compound	case	functional	remark	thermodynamic threshold (T = 0 K) [eV]
the gas-phase ion-pair formation e⁻ + BH2(OiPr) → BH(OiPr)⁺ + H⁻ + e⁻	-	PBE0-D3(BJ)//ωB97X-D3(BJ)	not checked against measurements	9.77
appearance of Cl⁺ from gaseous CrCl2 under electron impact (co-products: CrCl + 2 e⁻)	-	PBE0-D3(BJ)//ωB97X-D3(BJ)	not checked against measurements	16.72
dissociative attachment process e + ZnH(SH) → H + Zn(SH)⁻ in the gas phase	-	r²SCAN-D4//ωB97X-D3(BJ)	not checked against measurements	1.62
gas-phase reaction e + ReS → Re⁺ + S + 2e	-	r²SCAN-D4//ωB97X-D3(BJ)	not checked against measurements; a ground state's spin is unsure	11.88
gas-phase dissociative electron attachment e⁻ + PH2(OiPr) → PH2⁻ + OiPr	-	PBE0-D3(BJ)//ωB97X-D3(BJ)	not checked against measurements	2.08
the gas-phase dissociative electron attachment e⁻ + GaEtCl → GaCl + C2H5⁻	-	CCSD(T)//ωB97X-D3(BJ)	not checked against measurements	0.89
ion-pair production in the gas phase (e + CFCl2I → CFCl2⁺ + I⁻ + e)	-	r²SCAN-D4//ωB97X-D3(BJ)	not checked against measurements	6.92
the gas-phase ion-pair formation e⁻ + Si(OH)(OtBu)3 → Si(OtBu)3⁺ + OH⁻ + e⁻	-	PBE0-D3(BJ)//ωB97X-D3(BJ)	not checked against measurements	9.49
dissociative electron ionisation of an isolated TaCl5(AsH3) molecule into TaCl5⁺, neutral AsH3 and 2 outgoing electrons	-	PBE0-D3(BJ)//ωB97X-D3(BJ)	not checked against measurements	10.65
the gas-phase dissociative ionization e⁻ + MoCp2(NH2)2 → MoCp(NH2)2 + Cp⁺ + 2 e⁻	-	r²SCAN-D4//ωB97X-D3(BJ)	not checked against measurements; a ground state's spin is unsure	10.41
gas-phase dissociative electron attachment e⁻ + dmamp → CH2NMe2⁻ + Me2CO	parent molecule: 1-dimethylamino-2-methyl-2-propoxyl radical	CCSD(T)//ωB97X-D3(BJ)	not checked against measurements	-0.06
gas-phase ion-pair formation e⁻ + GeCl2(SMe2) → GeCl2⁻ + Me2S⁺ + e⁻	-	PBE0-D3(BJ)//ωB97X-D3(BJ)	not checked against measurements	7.85
gas-phase dissociative ionization e⁻ + Ir(hfac)(C2H4) → Ir(C2H4)⁺ + hfac + 2 e⁻	hfac: hexafluoroacetylacetonato	B2GP-PLYP-D3(BJ)//ωB97X-D3(BJ)	not checked against measurements	11.77
gas-phase electron-impact dissociative ionization ZnCl2(AsH3) + e⁻ → AsH3⁺ + ZnCl2 + 2e⁻	-	ωB97M-V//ωB97X-D3(BJ)	not checked against measurements	9.99
gas-phase dissociative electron attachment e⁻ + MoCp(NO) → MoCp⁻ + NO	-	PBE0-D3(BJ)//ωB97X-D3(BJ)	not checked against measurements; a ground state's spin is unsure	2.53
gas-phase dissociative electron attachment e⁻ + Si(iPr)4 → Si(iPr)3 + iPr⁻	-	ωB97M-V//ωB97X-D3(BJ)	not checked against measurements	3.87